Calculated properties

Crystal	Space group	Case	Theory	Remark	Result
Co$_4$Al$_3$Si	P4/mmm, #123	-	LDA	doubtful: it includes the strain energy of another functional's geometry	E$_f$ -0.69 eV atom⁻¹
ZnSiN$_2$	P3m1, #156	-	r2SCAN0	-	theoretical electronic band gap 3.06 eV
Ge2MoSiO6	R3	-	LDA	-	magnetic moment per atom 0.20 μB/atom
CdZn$_4$S$_2$Te$_3$	R3m, #160	-	HSE06	-	E$_f$ -0.69 eV atom⁻¹
YAlPAs	Cc, #9	-	PET-OMat-S (machine-learned potential)	-	lowest ω$_{opt}$(Γ) (< 0 if imaginary) 82.51 cm-1
LaPdCuZn	R3m	-3.6% biaxial strain in the (11-20) plane, other dimensions held	HSE06	-	density of states within about 0.2 eV of the Fermi energy 0.443 states/eV per atom; Fermi-surface average of v$_F$ 6.173 10⁵ m/s; strain-induced change in total energy 29.89 meV atom⁻¹; mean in-plane stress σ$_∥$ (positive = tensile) -7.050 GPa
Cd$_2$Sn$_3$O$_8$	C2/m, #12	under 1.5 GPa pressure	PBEsol	doubtful	static relative permittivity 10.7
Sc$_2$BN$_3$	C2/m, #12	-	HSE06	-	lowest ω$_{opt}$(Γ) (< 0 if imaginary) -330.0 cm-1
InAlGa2AsSb3	Pm	-	PBEsol	-	K$_0$ 52 GPa
SrAg$_4$P$_2$	R-3m, #166	-	PET-OMat-S (machine-learned potential)	-	average volume per atom 20.1 A^3/atom
HfZnBi	I4/mmm, #139	-	r2SCAN+D3(BJ)+SOC	-	average volume per atom 21.9 A^3/atom
InGaBAlP$_4$	Pm, #6	[001] axis strained uniaxially by -3.6%	HSE06	-	theoretical direct band gap 1.262 eV; strain-induced change in total energy 12.59 meV atom⁻¹; uniaxial stress (+ tensile, − compressive) -5.700 GPa